DFT results

Within hybrid DFT (HSE06), the Mg_{Hf}–Ti_{Hf} complex in polar orthorhombic HfO2 in Pca2_1, No. 29 (remark: the host may rearrange around Mg_Hf–Ti_Hf(0)) is found to have a magnetic moment (q = 0) of 0 Bohr magnetons. Within hybrid DFT (HSE06), Ga on Si's site next to Mg on Si's site in 4H-SiC in P63mc is found to have a magnetic moment (q = 0) of 3 Bohr magnetons, a magnetic moment (q = -2) of 1 Bohr magnetons and a magnetic moment (q = -3) of 0 Bohr magnetons. C on O's site next to Ti on Zr's site in monoclinic ZrO2 in P21/c was studied in hybrid DFT (HSE06) (remark: the host may rearrange around C_O–Ti_Zr(+6); C_O–Ti_Zr(+6) may not be converged), where its magnetic moment (q = +6) equals 0 Bohr magnetons.